DFT results

[HSE06 on r2SCAN geometries] amorphous In-Ga-Zn-O (In:Ga:Zn = 1:2:1), O atom (bonded to 2 In and 1 Ga; 3.34 Å from the defect) at interstitial H (charge -1; as a hydroxyl; nearest metals Ga at 2.4 Å, In at 2.5 Å, Ga at 3.0 Å, In at 3.3 Å and Ga at 3.3 Å) (remark: such values missed their lab check; a learned potential made the glass; metals trap two of the electrons, and in HSE06 such forms are almost never as stable as charge +1; includes a lasting rearrangement of the glass; the sign means little, as η is near 1): nuclear quadrupole coupling constant C_Q of ¹⁷O = 3.03 MHz
[LAK on r2SCAN geometries] glassy InGaZnO4, Zn atom (bonded to 4 O at 1.92 to 2.00 Å), defect-free, quenched sample 1 (remark: such values missed their lab check; a learned potential made the glass): ⁶⁷Zn quadrupole coupling constant (C_Q) = 30.5 MHz
[r2SCAN] amorphous In-Ga-Zn-O (In:Ga:Zn = 4:1:1), O atom (bonded to 2 In and 1 Ga; to 3 In and 1 Ga without the defect; 3.72 Å from the defect) at interstitial H (charge -1; as a hydroxyl; nearest metals Ga at 2.4 Å, In at 2.6 Å, In at 2.7 Å, In at 2.8 Å and In at 3.2 Å) (remark: such values missed their lab check; a learned potential made the glass; metals trap two of the electrons, and in HSE06 such forms are almost never as stable as charge +1; includes a lasting rearrangement of the glass): nuclear quadrupole coupling constant C_Q of ¹⁷O = 4.84 MHz, quadrupolar asymmetry = 0.64
[r2SCAN] α-quartz silicon(IV) oxide, sulfur interstitial, in the lowest form on its migration path (remark: a rival form or path lies close; not checked against measurements): relaxation volume ΔV_rel of the -2 charge state, Fermi energy at the valence band edge = 34.0 Å3, relaxation volume in charge state -2 with the Fermi level at the conduction band minimum = 4.2 Å3
[r2SCAN] tetragonal diplatinum silicide (Pt2Si) (I4/mmm, #139), Si on Pt's site paired with one Pt vacancy (remark: this method missed its lab check on diffusion in compounds): effective defect formation energy in the stoichiometric compound at 300 °C = 3.61 eV
[rev-vdW-DF2//PBE0-D3(BJ)] gas-phase reaction CH3NCNCH3 → CH3NCN + CH3: heat of reaction, ΔH, at 298 K = 296.1 kJ/mol
[r2SCAN on r2SCAN+rVV10 geometries] a free-standing (110) film of 10 cation layers cut from zinc blende (F-43m) AlN, indexed on a 4.4 × 4.4 × 4.4 Å cell, 2×2 cell, with 5 H2O taken up on each face per 54 Å² cell (remark: the same calculation in r2SCAN+rVV10 missed its lab check): surface formation energy (mean of both faces, relative to the crystal and free H2O at 0 K) = -1.64 J m-2, [E(slab + n H2O) − E(bare slab) − n E(H2O)]/n = -2.816 eV
[harmonic transition-state theory on RPBE//rev-vdW-DF2] reaction Cu(cyclo[CH2CH2CHCHCH2CHCHCH])(hfac)* → Cu(hfac)* + cyclo[CH2CH2CHCHCH2CHCHCH]* on Cu(111), hfac: hexafluoroacetylacetonate (remark: no saddle, as the path falls straight to the products): log10 k_fwd (s⁻¹) at 200 °C = 11.5, log10 k_fwd (s⁻¹) at 300 °C = 11.6, log10 k_fwd (s⁻¹) at 400 °C = 11.6, common logarithm of the rate constant of the back reaction in s⁻¹ per site, at 300 °C and unit coverages = 6.0